First-principles data

crystal & system & functional & remark & result \\
\hline
hydroxylated m-HfO2(-111) with 2.3 terminal and 2.3 bridging OH groups per nm² & reaction O-Hf(NMe2)3* + O → O-Hf(NMe2)2(NMeCH2)* + OH (hydrogen abstraction by a radical; following O-H* + Hf(NMe2)4 → O-Hf(NMe2)3* + HNMe2; the grafted Hf is bonded to two O of the surface), slab model with a 1.31 nm² lateral cell & ωB97M-V//r²SCAN+rVV10 & not checked against measurements & reaction energy ΔE, separated reactants → separated products -0.54 eV; reaction energy at the most stable site found, from separated reactants to separated products -0.68 eV \\
β-Si3N4(0001) with mixed OH/NH termination (6.0 and 6.0 groups per nm², respectively) & reaction Ru(PhEt)(Et-chd) → Ru(PhEt)* + Et-chd (Ru(PhEt)(Et-chd) = (1-ethyl-1,4-cyclohexadiene)(ethylbenzene)ruthenium), 1.50 nm² of surface per supercell & r²SCAN+rVV10 & not checked against measurements; the slab has a lower form & overall reaction energy, separated reactants to separated products 2.24 eV \\
clean W(110) surface & reaction [C2H5O]* + Hf(NMe2)4 → NMe2* + [C2H5O]Hf(NMe2)3 (Hf(NMe2)4 = tetrakis(dimethylamido)hafnium) at a full inhibitor layer of ethanol (bound by EtOH → C2H5O* + ½ H2; 6.7 per nm²), 1.48 nm² of surface per supercell & rev-vdW-DF2//r²SCAN+rVV10 & not checked against measurements & energy of the adsorbed products relative to the separated reactants 0.34 eV \\
amorphous SnO2 & reaction Sn-O + HF → Sn-F + H-O of one molecule with one Sn-O bond, mean over 3 typical bonds & r²SCAN+rVV10 & this method missed its lab check on reaction energies; a learned potential made the glass; the search is unsure in glasses with a metal; many such bonds gave no path; at some sites the attacked bond doesn't fully break & product-state energy with the free molecule plus empty glass as the zero of energy (negative = more stable) 0.21 eV \\
the reaction CH2CH* → CH2* + CH* on Rh(211) & - & r²SCAN+rVV10//rev-vdW-DF2 & not checked against measurements; the slab's lower magnetic state isn't used & reaction energy at infinite separation of the adsorbed species -0.36 eV \\
*MoO(NH2)Cl3 → *MoO(HCl)(NH)Cl2 on β-Mo2N(001) (Mo/N termination) & - & rev-vdW-DF2 & this method puts whole depositions too far uphill & reaction energy at infinite separation of the adsorbed species 1.39 eV \\
Ru(0001) clean surface & reaction ZnEt2 → ZnEt* + Et* (dissociative adsorption), slab model with a 1.01 nm² lateral cell & rev-vdW-DF2//r²SCAN+rVV10 & not checked against measurements & reaction energy from separated reactants to product -2.22 eV; reaction energy at the most stable site found, from separated reactants to product -2.37 eV \\
the reaction Al(CH3)ClF* → AlClF* + CH3* on Al-terminated Al3Ti(110) & - & optB88-vdW//rev-vdW-DF2 & this method puts whole depositions too far uphill & reaction energy at infinite separation of the adsorbed species 0.44 eV \\